formula; space group; case; theory; remark; result
amorphous oxide of In and Zn in the atomic ratio 5:1; -; O atom (bonded to 2 In and 1 Zn at 2.04 to 2.08 Å), undefected host, quenched structure no. 2; HSE06 on r2SCAN geometries; "such values missed their lab check; a learned potential made the glass"; quadrupole coupling C_Q of ¹⁷O 2.87 MHz
[Hg(OH)3]⁻(aq); -; T-shaped, singlet; B3LYP-D4/C-PCM with no outer waters; -; highest harmonic wavenumber 3797 cm-1
amorphous Si40O40N18C10H14 cell representing SiOCN with 11 at.% H; -; reaction Si-N + NH3 → Si-NH2 + H-N of one molecule with one Si-N bond, 3 typical bonds, averaged; r2SCAN+rVV10; "barely checked against measurements; the glass is a bond-switching model; probably about 0.2 eV too low, to judge by coupled cluster on molecules; at some sites the attacked bond doesn't fully break; at some sites a higher saddle may lie on the way; at some sites it includes the molecule's move from another atom, where it may react more easily"; activation barrier (from the molecule's lowest state beside the bond) 2.64 eV
ZrO2:Ge (Pca2₁, Ge on 6.25% of cation sites); -; (111) film with ε_xx = ε_yy = -1% in the film plane, one Zr30Ge2O64 SQS supercell, homogeneous reversal via space group Pbcm, O atoms traversing the cation planes; DFT (r2SCAN); not checked against measurements; "switching barrier 151.7 meV per formula unit; energy of the reversed state relative to the start, with the dopants left in place -5.2 meV per formula unit; spontaneous polarization (half the charge switched along c) 78.3 μC/cm²"
Ba-alloyed rock-salt MgO containing 4 Ba in place of Mg per 16 formula units; -; single stress-free SQS cell, P1, axes a_pc ≤ b_pc ≤ c_pc; r2SCAN+rVV10; "this method missed its lab check; the rock-salt cell is probably only metastable; the rock-salt cell is partly reconstructed"; "soft-mode frequency along a 54 cm-1; soft-mode frequency along b 139 cm-1; soft-mode frequency along c 54 cm-1; soft-mode share of the ionic permittivity along a 0.28; soft-mode share of the ionic permittivity along b 0.12; soft-mode share of the ionic permittivity along c 0.11"
a Si dangling bond (backed by two Ge and one O) with added Br near the interface of HfO2/SiO2 on Si0.75Ge0.25(001) strained to Si; -; 0.4 Å into the Si0.75Ge0.25 from interface 4, the lower (001) face of Si0.75Ge0.25 against SiO2; hybrid DFT (HSE06); "one site in one model; the site was built around H, so may be tight; a lower structure may be missing; not checked against measurements"; "binding energy (positive if bound) relative to a free Br atom (charge 0 before and after) 3.67 eV; binding energy (positive if bound) relative to a free Br atom (Fermi level at the VBM of Si0.75Ge0.25) 3.67 eV; binding energy (positive if bound) relative to a free Br atom (Fermi level at mid-gap of Si0.75Ge0.25) 3.67 eV; binding energy (positive if bound) relative to a free Br atom (Fermi level at the CBM of Si0.75Ge0.25) 3.45 eV"
a free-standing (110) film of 8 cation layers cut from polar orthorhombic (Pca21) ZrO2; -; polar axis c, with 1 × (O replaced by NH) on each face per 37 Å² cell; r2SCAN+rVV10; "not checked against measurements; sensitive to the arrangement of H"; "magnitude of the difference between its faces' vacuum levels 0.01 eV; change in ionisation energy from the bare film (from the bulk band edge, mean of both faces) -0.09 eV"
an extra Na atom in amorphous Al3O3N; -; Fermi level at mid-gap; DD-PBE0 on r2SCAN geometries; "not checked against measurements; a learned potential made the glass"; most stable charge state 1 e
Cl interstitial in amorphous In-Ga-Zn-O (In:Ga:Zn = 1:4:1); -; site where the -1 charge state is a chloride anion, Cl coordinated to one Ga at 2.40 Å and two In at 2.63 and 2.91 Å, E_F at the conduction band edge, with respect to 1/2 Cl2; HSE06 (relaxed in HSE06); "a learned potential made the glass; not checked against measurements; one site in one model"; formation energy (charge -1) -0.87 eV
NH2/NH-terminated amorphous Si3N4 (4.3 NH2/nm², 4.3 NH/nm²); -; inhibitor layer of acetylacetone (enol) (bound by Hacac + NH2* → C5H7O2* + NH3), surface cell area 1.16 nm², 0.9 molecules nm⁻²; r2SCAN+rVV10; "one patch of a glass that a learned potential made; the slab has a lower form; this layer may not form"; "highest occupied level of the slab (relative to vacuum) -4.58 eV; lowest unoccupied level of the slab (relative to vacuum) -1.89 eV"
monoclinic arsenic triselenide; No. 14; Mo atom occupying an As lattice site, 4e Wyckoff site, 3 Se neighbours, mean distance 2.43 Å; r2SCAN+rVV10 with HSE06 band edges; "a lower state may be missing; less sure for a partly filled d or f shell; a charge may not be stable"; "transition level above valence band (+2/+1) 0.18 eV; transition level below conduction band (+2/+1) 1.81 eV; transition level above valence band (-1/-2) 1.95 eV; transition level below conduction band (-1/-2) 0.04 eV"
amorphous 5:1:6 indium-gallium-zinc oxide; -; "In atom (neighbours O at 2.09, 2.12, 2.12, 2.15 and 2.24 Å; nearest metal Zn at 2.95 Å; 2.34 Å from the defect) at an O vacancy (charge +2; the missing O was bonded to 2 In and 2 Zn; nearest metals Zn at 1.9 Å, In at 2.2 Å, In at 2.3 Å, Zn at 2.6 Å and Ga at 3.2 Å)"; HSE06 ΔSCF on r2SCAN geometries; "not checked against measurements; a learned potential made the glass; without the cell's charged background, about 0.2 eV higher per unit of positive charge"; core-level In 3d binding-energy shift (relative to its element's mean in the defect-free film) 0.14 eV
a-SiO2 surface, OH coverage 4.1 nm⁻²; -; etch step (*O)3Si(OH) + HF(g) → (*O)2SiF(OH) + *OH (HF breaking the Si-O back bond, with a neighbouring group of the surface as the proton's relay), site with one Si atom initially bonded to four O atoms (1.60, 1.63, 1.64, 1.64 Å), 1.45 nm² surface cell; HSE06-D3(BJ)//r2SCAN+rVV10; "not checked against measurements; one patch of a glass that a learned potential made; one site of one small amorphous model; the surface is metastable, as it has a lower form"; adsorption energy before reaction (negative if bound) -0.56 eV
hydrogen diffusion from below toward the Pd(111) surface; -; H areal density 1.7 nm⁻², from the energetically preferred site 2.15–4.3 Å below the surface to that in the top 2.15 Å; rev-vdW-DF2; -; "overall barrier (without zero-point energy) 0.19 eV; zero-point correction to the barrier 0.1 eV; rate prefactor (300 °C) 2.8e+12 s⁻¹"
reaction Ru(EtCp)(dmpd)* → Ru(cyclo[C(CHCH3)CHCHCHCH])(dmpd)* + H* on Ru(0001) precovered with 1.3 (EtCp) per nm²; -; 1.59 nm² cell, dmpd: 2,4-dimethylpentadienyl; rev-vdW-DF2; -; "C-H distance in the transition state (breaking bond) 1.42 Å; magnitude of the transition state's imaginary frequency (rigid slab) 784 cm-1; net Bader charge on the adsorbate in the transition state -0.20 e; zero-point correction to the forward barrier -0.16 eV"
amorphous HfO2 surface bearing 6.7 OH groups per nm²; -; "reaction O-[C3H9Si]* + HfCpCl3 → O-Hf(C5H5)Cl2* + [C3H9Si]Cl (HfCpCl3 = trichloro(cyclopentadienyl)hafnium) at a full inhibitor layer of (dimethylamino)trimethylsilane (bound by SiMe3(NMe2) + H* → SiC3H9* + C2H7N; 2.5 per nm²), 1.19 nm² surface unit cell"; HSE06-D3(BJ)//r2SCAN+rVV10; "not checked against measurements; from a constrained structure, not a true saddle; one patch of a glass that a learned potential made; the products lie above the transition state"; transition-state energy (relative to the separated reactants) -0.25 eV
amorphous 4:2:3 indium-gallium-zinc oxide; -; "In atom (bonded to 5 O; 3.75 Å from the defect) at an O vacancy holding one H (charge -1; as H on metal; the missing O was bonded to 3 In; nearest metals In at 1.4 Å, In at 2.1 Å, In at 2.3 Å, Zn at 2.9 Å and Zn at 3.3 Å)"; DFT (r2SCAN); "not checked against measurements; a learned potential made the glass; it may ionize in a larger cell; metals trap two of the electrons, and in HSE06 such forms are almost never as stable as charge +1; without the cell's charged background, about 0.2 eV higher per unit of positive charge; with the core hole its sign may differ"; "initial-state In 1s binding-energy shift (relative to its element's mean in the defect-free film) 0.10 eV; initial-state In 1s binding-energy shift (relative to the same atom without the defect) -0.04 eV"
low-density amorphous InGaZnO4 (5.24 g/cm³); -; O atom (bonded to 2 In and 2 Zn at 1.98 to 2.36 Å), undefected host, quenched structure no. 3; DFT (r2SCAN); "such values missed their lab check; a learned potential made the glass; the sign means little, as η is near 1"; "quadrupole coupling C_Q of ¹⁷O 2.41 MHz; field-gradient asymmetry η 0.95"
gaseous C2F5; -; name: pentafluoroethyl radical; binary-encounter-Bethe (BEB) theory on Hartree-Fock orbitals with an ωB97M-V threshold; not checked against measurements; "total electron-impact ionization cross section at 12 eV 0.0529 Å²; total electron-impact ionization cross section at 15 eV 0.163 Å²; total electron-impact ionization cross section at 20 eV 0.463 Å²; total electron-impact ionization cross section at 30 eV 2.40 Å²; total electron-impact ionization cross section at 50 eV 5.12 Å²; total electron-impact ionization cross section at 70 eV 6.44 Å²"
MoO2(C2H5)I(ads) → MoO2I(ads) + C2H5(ads) on Mo(110); -; -; harmonic transition-state theory on rev-vdW-DF2; this method missed its lab check on barriers; "log10 of the forward rate constant in s⁻¹ (200 °C) 8.1; log10 of the forward rate constant in s⁻¹ (300 °C) 8.9; log10 of the forward rate constant in s⁻¹ (400 °C) 9.5"
NH2/H-terminated AlN(10-10) (one NH2 per surface Al, one H per surface N); -; "reaction N-AlMeCl* + NH2 → N-AlCl(CH2)* + NH3 (hydrogen abstraction by a radical; following N-H* + AlMe2Cl → N-AlMeCl* + CH4; the grafted Al is bonded to one N and one NH2 of the surface), 0.93 nm² surface cell"; rev-vdW-DF2//r2SCAN+rVV10; not checked against measurements; "reaction energy (from the separated reactants to the separated products) -0.52 eV; reaction energy (from the separated reactants to the adsorbed products, before desorption) -0.77 eV; desorption energy of the gaseous product 0.25 eV"
single Cl adatom on the Ir(111) surface; -; -; transition-state theory on RPBE with r2SCAN+rVV10's prefactor; the same calculation in r2SCAN+rVV10 missed its lab check on barriers; "rate per path of hopping in the easiest direction (25 °C) 2.8e+10 s⁻¹; rate per path of hopping in the easiest direction (100 °C) 7.5e+10 s⁻¹"
vacuum-separated Hf0.5Zr0.5O2 (111) slab containing 5 cation planes and constructed from the non-centrosymmetric orthorhombic structure (space group Pca2_1); -; spontaneous polarization along c, Hf and Zr on alternating atomic planes, 2:1 F-for-O exchange, 1 O replaced per 45 Å² of each surface; r2SCAN+rVV10; not checked against measurements; "energy of the crystal that it was cut from relative to the bulk monoclinic (P21/c) phase 38.7 meV per cation; vacuum level at the polarization's positive face minus that at its negative face -1.49 eV; change in ionisation energy from the bare film (from the bulk band edge, mean of both faces) 0.87 eV"
gaseous Pt(OH); -; name: hydroxoplatinum; ωB97M-V//ωB97X-D3(BJ); -; "Pt 5d share of the extra electron's orbital in the relaxed anion 71 %; O 2p share of the extra electron's orbital in the relaxed anion 15 %; Pt 6s share of the extra electron's orbital in the relaxed anion 11 %; root-mean-square radius of the extra electron's orbital in the relaxed anion 1.4 Å"